Calculated properties

Sc9Be4Si8Te3 (P-62m) by r2SCAN -> mass density 4.07 g/cm³, crystal binding energy relative to isolated atoms 4.80 eV atom⁻¹, total density of states (TDOS) at EF 0.477 per eV per atom